DFT results

When the (11-20) surface of VNiF (space group R3m) (film thickness 5.2 Å) is calculated with DFT (PBE), the γ_surf is 1.17 J m⁻².
When the (010) surface of Nb2O5 (space group Pmmn) (6.4 Å film) is calculated with r2SCAN+rVV10, the γ_surf is 0.96 J m⁻².
When the (110) surface of HfTaNbC3 (space group I4mm) (film thickness 9.1 Å) is calculated with DFT (PBE), the γ_surf is 1.42 J m⁻².
We ran r2SCAN meta-GGA on the (10-11) surface of PtCu4 (space group R-3m) (film thickness 9.1 Å) (remark: doubtful: it includes the strain energy of another functional's geometry) and found that its γ_surf is 1.75 J m⁻².
We ran PET-MAD-S 1.6 (machine-learned potential) on the (010) surface of tungsten diphosphide (space group Cmc21) (film thickness 22.4 Å) and found that its γ_surf is 1.38 J m⁻².
When the (110) surface of α-tungsten (film thickness 11.2 Å) is calculated with BLYP+SOC (remark: doubtful: it includes the strain energy of another functional's geometry), the γ_surf is 2.45 J m⁻². Experiment gives W (Im-3m) a mean surface energy of 2.9 J/m² (crystal-vapour).
We ran MACE-MPA-0 (machine-learned potential) on the (11-20) surface of LuAP (space group R3c) (film thickness 5.2 Å) and found that its γ_surf is 1.20 J m⁻².
When the (010) surface of tantalum pentoxide (space group Pmmn) (film thickness 13.0 Å) is calculated with AM05 (remark: doubtful: it includes the strain energy of another functional's geometry), the γ_surf is 0.71 J m⁻².
We ran PET-OMAD-S (machine-learned potential) on the (010) surface of TiWAsP (space group Imm2) (film thickness 5.0 Å) and found that its γ_surf is 2.41 J m⁻².
When the (11-20) surface of aluminum diboride (space group P6/mmm) (film thickness 10.5 Å) is calculated with DFT-LDA (remark: doubtful: it includes the strain energy of another functional's geometry), the γ_surf is 2.46 J m⁻².
We ran vdW-DF-cx on the (100) surface of ZrO2 (space group P42/nmc) (7.2 Å film) (remark: doubtful: it includes the strain energy of another functional's geometry) and found that its γ_surf is 1.28 J m⁻². In experiments on ZrO2 (tetragonal, P42/nmc), the mean surface energy is 0.9 J/m² (powder, nanostructure, surface enthalpy, nanocrystalline, area from XRD crystallite size, oxide melt solution calorimetry).
We ran DFT (PBEsol) on the (010) surface of In2GaAl2P5 (space group Cm) (film thickness 6.0 Å) and found that its γ_surf is 0.87 J m⁻².